DFT results

r2SCAN + Boltzmann transport with a constant mean free path run on CsCl-type RhAl, structure optimized with r2SCAN (remark: not checked against measurements) finished: orbital magnetoresistance with the field perpendicular to the current (three-axis average, field × mean free path = 100 T nm) = 0.73 %, orbital magnetoresistance with the field perpendicular to the current (three-axis average, field × mean free path = 1000 T nm) = 27 %, orbital LMR at B × MFP = 100 T nm (mean of three axes) = 0.084 %, orbital LMR at B × MFP = 1000 T nm (mean of three axes) = 1.6 %
r2SCAN + Boltzmann transport with a constant mean free path run on In4 Pb1 Sr3 in Cmcm, crystal structure from r²SCAN, cell edges a, b, c in order of increasing length (remark: not checked against measurements) finished: orbital magnetoresistance with the field perpendicular to the current (three-axis average, field × mean free path = 100 T nm) = 4.2 %, orbital magnetoresistance with the field perpendicular to the current (three-axis average, field × mean free path = 1000 T nm) = 120 %, orbital LMR at B × MFP = 100 T nm (mean of three axes) = 1.1 %, orbital LMR at B × MFP = 1000 T nm (mean of three axes) = 13 %
r2SCAN with spin–orbit coupling + Boltzmann transport with a constant mean free path run on Al3 Ba3 Ga2 in P6_3/mmc, structure optimized with r2SCAN (remark: not checked against measurements) finished: orbital magnetoresistance with the field perpendicular to the current (three-axis average, field × mean free path = 100 T nm) = 2.0 %, orbital magnetoresistance with the field perpendicular to the current (three-axis average, field × mean free path = 1000 T nm) = 50 %, orbital LMR at B × MFP = 100 T nm (mean of three axes) = 0.82 %, orbital LMR at B × MFP = 1000 T nm (mean of three axes) = 13 %
r2SCAN with spin–orbit coupling + Boltzmann transport with a constant mean free path run on Hf5 Sn3 in P6_3/mcm, structure optimized with r2SCAN (remark: not checked against measurements) finished: orbital magnetoresistance with the field perpendicular to the current (three-axis average, field × mean free path = 100 T nm) = 2.0 %, orbital magnetoresistance with the field perpendicular to the current (three-axis average, field × mean free path = 1000 T nm) = 45 %, orbital LMR at B × MFP = 100 T nm (mean of three axes) = 0.75 %, orbital LMR at B × MFP = 1000 T nm (mean of three axes) = 14 %
PBEsol + Boltzmann transport with a constant mean free path run on B2 Ge1 Mg2 Rh5 in P4/mbm, structure optimized with r2SCAN (remark: not checked against measurements) finished: orbital magnetoresistance with the field perpendicular to the current (three-axis average, field × mean free path = 100 T nm) = 4.8 %, orbital magnetoresistance with the field perpendicular to the current (three-axis average, field × mean free path = 1000 T nm) = 90 %, orbital LMR at B × MFP = 100 T nm (mean of three axes) = 2.3 %, orbital LMR at B × MFP = 1000 T nm (mean of three axes) = 39 %
LAK + Boltzmann transport with a constant mean free path run on B1 Ni3 in Pnma, at the r2SCAN equilibrium geometry, lattice constants ordered c < a < b (remark: not checked against measurements) finished: orbital magnetoresistance with the field perpendicular to the current (three-axis average, field × mean free path = 100 T nm) = 2.0 %, orbital magnetoresistance with the field perpendicular to the current (three-axis average, field × mean free path = 1000 T nm) = 40 %, orbital LMR at B × MFP = 100 T nm (mean of three axes) = 1.1 %, orbital LMR at B × MFP = 1000 T nm (mean of three axes) = 21 %
LAK + Boltzmann transport with a constant mean free path run on α-Ta, structure optimized with r2SCAN (remark: not checked against measurements) finished: orbital magnetoresistance with the field perpendicular to the current (three-axis average, field × mean free path = 100 T nm) = 0.15 %, orbital magnetoresistance with the field perpendicular to the current (three-axis average, field × mean free path = 1000 T nm) = 9.4 %, orbital LMR at B × MFP = 100 T nm (mean of three axes) = 0.062 %, orbital LMR at B × MFP = 1000 T nm (mean of three axes) = 2.4 %
r2SCAN + Boltzmann transport with a constant mean free path run on Ag1 Au1 Cl6 Cs2 in Fm-3m, structure optimized with r2SCAN (remark: not checked against measurements; without dispersion, so weakly bound layers or chains may lie too far apart) finished: orbital magnetoresistance with the field perpendicular to the current (three-axis average, field × mean free path = 100 T nm) = 2.3 %, orbital magnetoresistance with the field perpendicular to the current (three-axis average, field × mean free path = 1000 T nm) = 46 %, orbital LMR at B × MFP = 100 T nm (mean of three axes) = 0.53 %, orbital LMR at B × MFP = 1000 T nm (mean of three axes) = 8.1 %